Computed values

InGaZnO$_4$ in the amorphous state, O atom (bonded to 2 Ga and 1 Zn; to 2 Ga and 2 Zn without the defect; 3.68 Å from the defect) at an O vacancy (charge 0; the missing O was bonded to 2 In, 1 Ga and 1 Zn; nearest metals In at 2.1 Å, Zn at 2.2 Å, In at 2.3 Å, Ga at 2.4 Å and Zn at 3.3 Å) by HSE06 on r2SCAN geometries (remark: such values missed their lab check; a learned potential made the glass) => oxygen-17 quadrupolar coupling C_Q 5.25 MHz